Calculated properties

an O vacancy near the interface of Hf₀.₅Zr₀.₅O₂ on SiO₂ on Si(001) (1.7 Å into the amorphous Hf0.5Zr0.5O2 from interface 2, the first interface of SiO2 with Hf0.5Zr0.5O2, at a site bonded to 3 Hf) was studied in HISS (remark: one site in one model; a metastable level in HSE06; not converged with the cell's size; a lower structure may be missing; the same calculation in HSE06 missed its lab check), where its defect level (+2/+1) above EV of silicon equals 0.90 eV.

Within HISS, missing O atom near the interface of a HfSiO₄ film on Si(001) (2.7 Å into the amorphous HfSiO4 from interface 1, the upper (001) face of Si against HfSiO4, at a site bonded to 2 Hf + 1 Si) (remark: one site in one model; includes a wider rearrangement of the stack; not converged with the cell's size; a lower structure may be missing; the same calculation in HSE06 missed its lab check) is found to have a defect level (+2/0) above EV of silicon of 1.05 eV.

a near-interface N vacancy with incorporated Cl in the Si₃N₄/Si(001) stack (0.1 Å into the Si from interface 1) was studied in HSE06 (remark: one site in one model; one charge is only metastable; the defect moves or rebonds away from this site; includes a wider rearrangement of the stack; this method missed its lab check), where its defect level (+1/0) above EV of silicon equals -0.02 eV, its defect level (0/-1) above EV of silicon equals 2.10 eV and its defect level (0/-2) above EV of silicon equals 1.80 eV.

a Si vacancy near the Al₂O₃/Si(001) interface (3.0 Å into the Si from interface 2, the lower (001) face of Si against Al2O3, at a site bonded to 4 Si) was studied in HISS (remark: one site in one model; one charge is only metastable; a nearby site is lower; a lower state of another sort isn't counted; the same calculation in HSE06 missed its lab check), where its defect level (+2/+1) above EV of silicon equals -0.15 eV.

a Si vacancy with added H near the interface of Si4O5N2 on Si(001) (1.0 Å into the Si from interface 1) was studied in TASK (remark: one site in one model; one charge is only metastable; the passivant doesn't stay bonded at the defect; the defect moves or rebonds away from this site; the same calculation in HSE06 missed its lab check), where its defect level (+2/+1) above EV of silicon equals -2.16 eV.

a Si vacancy near the SiO₂/Si(111) interface (1.9 Å into the Si from interface 1, at a site bonded to 4 Si) was studied in r²SCAN (remark: one site in one model; one charge is only metastable; a lower electronic state wasn't relaxed; the same calculation in HSE06 missed its lab check), where its defect level (+2/+1) above EV of silicon equals -0.21 eV.

a Si vacancy near the HfO₂/Si(001) interface (3.1 Å into the Si from interface 1, the upper (001) face of Si against HfO2) was studied in HSE06 (remark: one site in one model; a metastable level; this method missed its lab check), where its defect level (-1/-2) above EV of silicon equals 0.94 eV.

an N vacancy with added 2 H near the interface of Si2N2O on Si(001) (0.2 Å into the Si from interface 1) was studied in HSE06 (remark: one site in one model; the passivant doesn't stay bonded at the defect; this method missed its lab check), where its defect level (+1/0) above EV of silicon equals 0.90 eV.